WC run on PuZn2 (space group P6/mmm) finished: net spin moment = 1.80 Bohr magnetons per atom
PBEsol run on Y2Cu4Bi5 (space group I4/mmm) (remark: without LO-TO splitting) finished: top zone-centre optical mode = 169 cm-1
MACE-MPA-0 (machine-learned potential) run on ordered Sn0.5Ge0.5Te2 (space group P-42c) finished: formation enthalpy = -0.08 eV per atom
Stillinger-Weber (force field) run on Zn2Hg2SSe3 (space group P3m1) finished: mean atomic volume = 24.6 Å^3/atom
r²SCAN run on ZrTiVS6 (space group Cm), fixed ZrTiVSe6 cell finished: maximum local spin moment = 1.091 Bohr magnetons
LAK run on NbWRu2Ni4Si10 (space group C2) finished: calculated bandgap energy = 0.00 eV
HSE06 run on KCdCrBr6 (space group P312), -1% (0001) biaxial strain finished: length of lattice vector a = 6.852 angstrom, cell length c = 7.413 angstrom, mass per unit volume = 3.763 g cm⁻³, ⟨dNN⟩ = 2.639 angstrom, shortest Br nearest-neighbour distance = 2.520 angstrom, longest Br bond length in the first coordination shell = 2.772 angstrom
HSE06 run on Zn4SSeTe2 (space group I-42m) finished: calculated bandgap energy = 2.02 eV
r²SCAN run on Sc5Cu4Al (space group P4/mmm), uniaxial strain ε = +4.5% along [100] finished: cell length c = 16.35 angstrom, mass per unit volume = 4.758 g cm⁻³, ⟨dNN⟩ = 2.819 angstrom, shortest Cu nearest-neighbour distance = 2.788 angstrom, longest Cu bond length in the first coordination shell = 2.845 angstrom, strain averaged over the two transverse directions = -1.621 %
MACE-MPA-0 (machine-learned potential) run on V4Si2CN (space group P-3m1) finished: K0 = 152 GPa
LDA run on Sc2AuIn3 (space group P3m1) (remark: doubtful: it includes the strain energy of another functional's geometry) finished: formation enthalpy = -0.56 eV per atom
HSE06+D3 run on AgGaP2SeS5 (space group P1) finished: calculated bandgap energy = 2.04 eV
PBEsol run on SrHfSb2O8 (space group P-3m1) finished: calculated direct gap Eg,dir = 2.315 eV
PBEsol run on Ag2AuSn (space group P4/mmm) finished: electronic density of states near the Fermi level (within about 0.2 eV) = 0.314 states/eV per atom, avg. Fermi velocity vF = 11.14 10⁵ m/s
ωB97X run on Ba3ZnP2O (space group P4/mmm), under 1.5 GPa pressure finished: calculated direct gap Eg,dir = 5.662 eV
r²SCAN run on Ag4SiGeS6 (space group Cm), under 4 GPa pressure finished: electron effective mass = 0.28 m0
r²SCAN run on LuPt2Ni (space group P4/mmm) finished: electronic density of states near the Fermi level (within about 0.2 eV) = 0.580 states/eV per atom, avg. Fermi velocity vF = 3.589 10⁵ m/s, spin polarization P close to the Fermi level = -65.39 %, Hill-averaged shear modulus GH = 84.07 GPa, isotropic Young's modulus in the Voigt–Reuss–Hill (VRH) scheme = 218.7 GPa, elastic stiffness c11 = 261.2 GPa
r²SCAN run on Ag3SH2 (space group Immm), fixed Ag3SF2 cell finished: electronic density of states near the Fermi level (within about 0.2 eV) = 0.292 states/eV per atom
LDA run on CsIrS2 (space group P6_3/mmc) finished: harmonic average of the effective mass of holes over crystal directions = 0.759 m0, Hill-averaged shear modulus GH = 46.05 GPa, isotropic Young's modulus in the Voigt–Reuss–Hill (VRH) scheme = 117.3 GPa, elastic stiffness c11 = 171.5 GPa, elastic stiffness c12 = 70.53 GPa
PBEsol run on Ga2Al4Sb5As (space group Cm) finished: mean atomic volume = 28.0 Å^3/atom
r²SCAN run on Sc6SnGeS4 (space group C2/m), -1% uniaxial strain along [010] finished: electronic density of states near the Fermi level (within about 0.4 eV) = 0.503 states/eV per atom, strain energy = 0.637 meV/atom, σ_uniaxial (tensile > 0) = -1.054 GPa
PBEsol run on NiAg3Cu4 (space group P2/m) finished: mass per unit volume = 9.972 g cm⁻³, ⟨dNN⟩ = 2.595 angstrom, length of lattice vector a = 4.542 angstrom, cell parameter along the b axis = 2.700 angstrom, cell length c = 8.843 angstrom, ∠(a, c) of the conventional cell = 102.2 deg
r²SCAN run on baddeleyite titania finished: elastic-constant Debye temperature TD = 725.3 K; vs measured: TiO2 (rutile, P42/mnm): Debye temperature 760 K
r²SCAN run on Ti5Ta (space group P-62m), uniaxial strain ε = +1.2% along [0001] finished: length of lattice vector a = 5.060 angstrom, cell length c = 4.756 angstrom, mass per unit volume = 6.619 g cm⁻³, ⟨dNN⟩ = 2.906 angstrom, shortest Ta nearest-neighbour distance = 2.907 angstrom, longest Ta bond length in the first coordination shell = 2.921 angstrom
r2SCAN+rVV10 run on carbon oxysulfide (space group R3m), under 1.5 GPa pressure finished: harmonic average of the effective mass of holes over crystal directions = 2.881 m0
MVS run on Ga2AlN2Sb (space group P6_3mc) (remark: doubtful) finished: electronic density of states near the Fermi level (within about 0.4 eV) = 0.160 states/eV per atom
mTASK run on Cu3AgAl4O8 (space group R-3m) finished: electron effective mass = 0.68 m0
v2-sregTM run on TiPt2Al (space group P4/mmm) finished: electronic density of states near the Fermi level (within about 0.2 eV) = 0.739 states/eV per atom, avg. Fermi velocity vF = 3.540 10⁵ m/s
PET-OMat-S (machine-learned potential) run on Ir2Rh4Al3Sn3 (space group Pmmm) finished: formation enthalpy = -0.57 eV per atom
SevenNet-0 (machine-learned potential) run on Mg4PdCu3 (space group P4/mmm) (remark: without LO-TO splitting) finished: top zone-centre optical mode = 281 cm-1
HSEsol run on Rb2PdF3I (space group Amm2) finished: calculated bandgap energy = 2.05 eV
SCAN run on AgAlHfSe4 (space group I-4) finished: electron effective mass = 0.74 m0